Simulation summary

compound & symmetry & functional & result \\
\hline
GdAuOSe & Cmme & r2SCAN & m$_{e}$* along a 0.60 m_0; c-axis electron effective mass 0.90 m_0; electron effective mass along the b axis 1.4 m_0 \\
C$_{12}$H$_{8}$FeN$_{10}$ & C2/m & r2SCAN+rVV10 & effective mass m$_{n}$* for electrons 10° away from the a axis 3.0 m_0; electron effective mass in a direction tilted 10 degrees from the perpendicular to the ab plane 8.2 m_0; electron effective mass along the b axis 20 m_0 \\
TlYSeS & P-6m2 & r2SCAN+rVV10 & in-plane (ab) electron effective mass 0.66 m_0; c-axis electron effective mass 0.76 m_0 \\
KLiCrO$_{4}$ & Pna2$_{1}$ & r2SCAN & c-axis electron effective mass 7.5 m_0; m$_{e}$* along a 14 m_0 \\
Nd$_{4}$N$_{2}$Te$_{3}$ & Pnma & r2SCAN+rVV10 & m$_{e}$* along a 0.78 m_0; electron effective mass along the b axis 0.96 m_0; c-axis electron effective mass 1.1 m_0 \\
RbLaMgTe3 & Cmcm & r2SCAN+rVV10 & m$_{e}$* along a 0.38 m_0; electron effective mass along the b axis 0.91 m_0; c-axis electron effective mass 1.2 m_0 \\
PbVO$_{3}$Cl & Pnma & r2SCAN+rVV10 & electron effective mass along the b axis 2.0 m_0; c-axis electron effective mass 3.8 m_0 \\
C$_{16}$H$_{14}$N$_{4}$O$_{3}$S & P$\bar{1}$ & r2SCAN+rVV10 & [110]-direction electron mass 2.6 m_0; m$_{e}$* (5° from [1$\bar{1}$0]) 17 m_0 \\
MnAl$_{2}$TiO$_{6}$ & R3 & r2SCAN+U & in-plane (ab) electron effective mass 7.6 m_0; c-axis electron effective mass 23 m_0 \\
BaSnF4 & Cmcm & r2SCAN & c-axis electron effective mass 0.56 m_0; m$_{e}$* along a 5.0 m_0 \\
Cm$_{2}$PoS$_{2}$ & P$\bar{3}$m1 & r2SCAN+rVV10 & in-plane (ab) electron effective mass 1.3 m_0; c-axis electron effective mass 1.6 m_0 \\
LaMnSbO & P4/nmm & r2SCAN & in-plane (ab) electron effective mass 2.4 m_0; c-axis electron effective mass 3.1 m_0 \\
AcGeRuO$_{6}$ & P$\bar{3}$1c & r2SCAN & in-plane (ab) electron effective mass 2.8 m_0; c-axis electron effective mass 29 m_0 \\
Ce(CN$_{2}$)Br & P2$_{1}$/m & r2SCAN & effective mass m$_{n}$* for electrons 16° away from the a axis 48 m_0 \\
Ni$_{2}$MnV$_{3}$(PO$_{4}$)$_{6}$ & P1 & r2SCAN+U & m$_{e}$* (13° from [01$\bar{1}$]) 8.8 m_0; CB effective mass m$_{e}$* at 17° from the a* direction 17 m_0; m$_{e}$* (10° from [011]) 35 m_0 \\
monoclinic C12H12AlCl2N & No. 4 & r2SCAN+rVV10 & electron effective mass along the b axis 2.1 m_0; CB effective mass m$_{e}$* at 7° from the a* direction 11 m_0; electron effective mass at 7° from the c axis 36 m_0 \\